DFT results

[a model fitted to full electron-phonon transport (PBEsol, on bands fitted to HSE06's, with spin-orbit coupling)] Cd4BeTe5 in I-4: best power factor with holes, as a mean over directions, by a model fitted to full matrix elements = 13 μW/(cm K²)
[a model fitted to full electron-phonon transport (PBEsol, on bands fitted to HSE06's, with spin-orbit coupling)] chalcopyrite CuAlS2 in I-42d: best power factor with holes, as a mean over directions, by a model fitted to full matrix elements = 9.5 μW/(cm K²)
[a model fitted to full electron-phonon transport (PBEsol, on bands fitted to HSE06's, with spin-orbit coupling)] Cs3Ag3As2 in R-3m: best power factor with holes, as a mean over directions, by a model fitted to full matrix elements = 4.1 μW/(cm K²)
[a model fitted to full electron-phonon transport (PBEsol, on bands fitted to HSE06's, with spin-orbit coupling)] Cd2PbSiP4 in I-4: best power factor with holes, as a mean over directions, by a model fitted to full matrix elements = 22 μW/(cm K²)
[a model fitted to full electron-phonon transport (PBEsol, on bands fitted to HSE06's, with spin-orbit coupling)] Ag2CdSiTeS3 in Cm: best power factor with holes, as a mean over directions, by a model fitted to full matrix elements = 8.2 μW/(cm K²), best power factor with electrons, as a mean over directions, by a model fitted to full matrix elements = 5.6 μW/(cm K²)
[a model fitted to full electron-phonon transport (PBEsol, on bands fitted to HSE06's, with spin-orbit coupling)] Cd3BeSe4 in P-43m: best power factor with holes, as a mean over directions, by a model fitted to full matrix elements = 9.9 μW/(cm K²)
[a model fitted to full electron-phonon transport (PBEsol, on bands fitted to HSE06's, with spin-orbit coupling)] Zn2SnSiP4 in I-4: best power factor with holes, as a mean over directions, by a model fitted to full matrix elements = 23 μW/(cm K²)
[a model fitted to full electron-phonon transport (PBEsol, on bands fitted to HSE06's, with spin-orbit coupling)] AgAl3Sb2Te2 in P-4m2: best power factor with holes, as a mean over directions, by a model fitted to full matrix elements = 12 μW/(cm K²)
[a model fitted to full electron-phonon transport (PBEsol, on bands fitted to HSE06's, with spin-orbit coupling)] Cs3Au3As2 in R-3m: best power factor with holes, as a mean over directions, by a model fitted to full matrix elements = 2.5 μW/(cm K²)